Calculated properties

crystal; space group; case; method; remark; density of states within about 0.2 eV of the Fermi level [states/eV per atom]
CePt2Si2; P4/nmm; (100) slab, 8.4 Å thick layer; GGA-PBEsol; doubtful; 1.499
MnP-type CrP; Pnma; -; WC; -; 0.817
Hf2ZrCN2; I4/mmm; (001) slab, 20.8 Å thick layer; GGA-PBE; -; 0.244
FeCo; P-6m2; (11-20) slab, 4.8 Å thick layer; GGA-PBEsol; doubtful; 2.716
MnFeNi; P3m1; (11-20) slab, 6.1 Å thick layer; GGA-PBE; doubtful; 1.594
Ca2CuO2Cl2; I4/mmm; (100) slab, 5.7 Å thick layer; r²SCAN; -; 0.248
PdAu; -; (11-20) film, slab thickness of about 8 Å; LDA; -; 0.943
ω-Ti; -; (10-10) slab, 12.9 Å thick layer; LDA; -; 1.290